First-principles data

In4AsSb3 (space group P3m1) by PBE (remark: doubtful: it includes the strain energy of another functional's geometry) → ΔH$_f$ -0.13 eV atom⁻¹
SnTi$_3$S$_8$ (space group P$\bar{4}$) by r2SCAN (remark: doubtful: it includes the strain energy of another functional's geometry) → ΔH$_f$ -1.04 eV atom⁻¹
c-HfO$_2$ by MACE-MPA-0 (machine-learned potential) → ΔH$_f$ -3.66 eV atom⁻¹; vs measured: HfO2 (phase not stated): formation enthalpy = -271.5 kcal/mol (298 K)
ordered GaP$_{0.75}$As$_{0.25}$ (space group Amm2) by r2SCAN → ΔH$_f$ -0.50 eV atom⁻¹
Mn2Fe5CoB4 (space group Pm) by LDA → ΔH$_f$ -0.42 eV atom⁻¹
cubic La2O3 (space group Ia-3) by PBE+D3 (remark: doubtful: it includes the strain energy of another functional's geometry) → ΔH$_f$ -3.39 eV atom⁻¹; vs measured: La2O3 (A-type, P-3m1): formation enthalpy = -1793.7 kJ/mol, or -3.7181 eV/atom (298 K)
ZrSi$_5$N$_8$ (space group R$\bar{3}$m) by LDA (remark: doubtful: it includes the strain energy of another functional's geometry) → ΔH$_f$ -1.19 eV atom⁻¹
Co$_3$Cu$_3$Sn$_2$ (space group R3m) by LDA → ΔH$_f$ 0.17 eV atom⁻¹
La$_2$Cu$_2$ZnSn (space group Pc) by vdW-DF (remark: doubtful: it includes the strain energy of another functional's geometry) → ΔH$_f$ -0.30 eV atom⁻¹
Cs$_4$AgF$_5$ (space group C2/m) by PBE → ΔH$_f$ -2.27 eV atom⁻¹
RbInZr2O6 (space group I-42m) by PBE → ΔH$_f$ -2.54 eV atom⁻¹
GeSiO4 (space group Cmmm) by LDA → ΔH$_f$ -2.53 eV atom⁻¹
AuMn$_2$NiO$_4$ (space group Pmmm) by LDA (remark: doubtful) → ΔH$_f$ -0.83 eV atom⁻¹
KYAg$_8$ (space group C2/m) by PET-OMAD-S (machine-learned potential) → ΔH$_f$ 0.05 eV atom⁻¹
Au$_2$In$_6$Sn (space group P$\bar{3}$m1), ordering with P$\bar{3}$m1 symmetry, 17% of pairs unlike by PBEsol → ΔH$_f$ -0.15 eV atom⁻¹
Pb2ZrNbO6 (space group P4/mmm) by PBEsol → ΔH$_f$ -2.26 eV atom⁻¹
Ag2InScF6 (space group Fm-3m) by vdW-DF-C09 (remark: doubtful: it includes the strain energy of another functional's geometry) → ΔH$_f$ -2.35 eV atom⁻¹
Zn$_2$CdPb (space group F$\bar{4}$3m) by revPBE → ΔH$_f$ 0.26 eV atom⁻¹
RbAlH$_4$ (space group I$\bar{4}$m2) by PBEsol → ΔH$_f$ -0.17 eV atom⁻¹
Ge2ZrTiO6 (space group P4/mmm) by SevenNet-l3i5 (machine-learned potential) → ΔH$_f$ -1.93 eV atom⁻¹
Na$_5$NiO$_4$ (space group Pmn2$_1$) by PBE+U → ΔH$_f$ -1.43 eV atom⁻¹
NiRhCo$_2$ (space group R$\bar{3}$m) by RPBE (remark: doubtful: it includes the strain energy of another functional's geometry) → ΔH$_f$ 0.10 eV atom⁻¹
Cd$_2$Ta$_2$O$_7$ (space group Fd$\bar{3}$m) by TPSS (remark: doubtful: it includes the strain energy of another functional's geometry) → ΔH$_f$ -2.24 eV atom⁻¹
ordered PdGe$_{0.25}$Si$_{0.75}$ (space group P2$_1$) by WC (remark: doubtful: it includes the strain energy of another functional's geometry) → ΔH$_f$ -0.56 eV atom⁻¹